Computed values

Formula	Space group	Theory	Result	experiment
CGaZr$_{3}$	Pm$\bar{3}$m, No. 221	r2SCAN	density 6.48 g/cm3; cohesive energy per atom 6.13 eV atom⁻¹; density of states at the Fermi energy 0.421 per eV per atom	-
stannite Cu2HgGeTe4	I-42m	r²SCAN+rVV10	density 6.70 g/cm3; ΔE vs. competing phases 1 meV/atom; cohesive energy per atom 2.99 eV atom⁻¹	density 6.783 g/cm³ (stannite, 300 K, X-ray)